| compound | symmetry | functional | result |
|---|---|---|---|
| BaSr$_2$Al$_9$ | R$\bar{3}$m | r2SCAN meta-GGA | ρλ product along the least favorable axis 19.7 ×10⁻¹⁶ Ω m² |
| LiSc3Pu3S8 | R-3m | r2SCAN meta-GGA | convex hull distance ΔE$_{hull}$ 49 meV/atom; cohesive energy E$_c$ 5.24 eV atom⁻¹; crystallographic density D$_x$ 6.00 g/cm³; formation energy with SOC -2.086 eV atom⁻¹ |
| Y$_3$Zr$_2$NbN$_6$ | C2/m | r2SCAN meta-GGA | mean Bader basin volume V$_{Bader}$ of Y 12.6 Å^3; mean Bader basin volume V$_{Bader}$ of Zr 11.3 Å^3; mean Bader basin volume V$_{Bader}$ of Nb 12.5 Å^3; mean Bader basin volume V$_{Bader}$ of N 13.6 Å^3 |
| La$_4$Mg$_3$Sn | R$\bar{3}$m | r2SCAN meta-GGA | bulk elastic modulus 38 GPa |